First-principles data

HSE06 run on lutetium thallium indium chloride LuTl2InCl6 (space group R3) (remark: without LO-TO splitting) finished: highest phonon wavenumber at q = 0 (without LO–TO splitting) = 261 1/cm
r2SCAN run on SnSi2Ge3 (space group Cm), +1% biaxial strain in the (001) plane (remark: without LO-TO splitting) finished: highest phonon wavenumber at q = 0 (without LO–TO splitting) = 451 1/cm
r2SCAN run on Bi1 Br5 I1 In1 Na2 (space group P1) (remark: without LO-TO splitting) finished: highest phonon wavenumber at q = 0 (without LO–TO splitting) = 160 1/cm
r2SCAN+D3(BJ) run on γ-InSe, under +1.12% shear between [1-100] and [11-20] (remark: without LO-TO splitting) finished: highest phonon wavenumber at q = 0 (without LO–TO splitting) = 228 1/cm; vs observed: unstrained InSe (γ (3R), R3m): highest zone-centre phonon 225 cm⁻¹ (single crystal, A1 nonpolar mode, Raman scattering)
Stillinger-Weber (force field) run on S3 Se2 Te1 Zn6 (space group P-4m2) (remark: without LO-TO splitting) finished: highest phonon wavenumber at q = 0 (without LO–TO splitting) = 436 1/cm
r2SCAN run on CsSbI6 (space group R-3m) (remark: without LO-TO splitting) finished: highest phonon wavenumber at q = 0 (without LO–TO splitting) = 139 1/cm
PBEsol run on magnesium scandium tin oxide MgSc2SnO6 (space group R3), under 4 GPa (remark: without LO-TO splitting) finished: highest phonon wavenumber at q = 0 (without LO–TO splitting) = 651 1/cm
r2SCAN run on Ca2MgTe2S (space group Immm) (remark: without LO-TO splitting) finished: highest phonon wavenumber at q = 0 (without LO–TO splitting) = 243 1/cm
PET-OMat-S (machine-learned potential) run on Ti5Ir (space group Cmmm) (remark: without LO-TO splitting) finished: highest phonon wavenumber at q = 0 (without LO–TO splitting) = 253 1/cm
HSE06 run on LiLuNiSn intermetallic (space group F-43m), -2% isotropic strain within the (001) plane (remark: without LO-TO splitting) finished: highest phonon wavenumber at q = 0 (without LO–TO splitting) = 396 1/cm
SevenNet-0 (machine-learned potential) run on hafnium titanium nitride Hf2TiN (space group P6_3/mmc) (remark: without LO-TO splitting) finished: highest phonon wavenumber at q = 0 (without LO–TO splitting) = 484 1/cm
r2SCAN run on ordered In0.5Ga0.5As0.75Sb0.25 (space group P3m1), -0.5% isotropic strain within the (0001) plane (remark: without LO-TO splitting) finished: highest phonon wavenumber at q = 0 (without LO–TO splitting) = 251 1/cm